DFT results

When a Na_i^0 center in CsNaTlBi (space group R3m) (32-atom supercell, referenced to the pure elements) is calculated with DFT (LDA) (remark: doubtful: it includes the strain energy of another functional's geometry), the energy of formation is 0.07 eV. We ran r2SCAN+D3(BJ)-ATM on an Ag_Au^0 center in AuAgS4 (space group P2/c) (24-atom supercell, referenced to the pure elements) and found that its energy of formation is 0.38 eV. When a neutral N vacancy (site 4 of 4) in Hf5VC2N4 (space group P3m1) (48-atom cell, from the pure elements) is calculated with r2SCAN+rVV10, the energy of formation is 2.26 eV. We ran DFT-r2SCAN on a H_i^0 center in YAgPd6O8 (space group Pm-3) (32-atom supercell, referenced to the pure elements) and found that its energy of formation is 0.65 eV.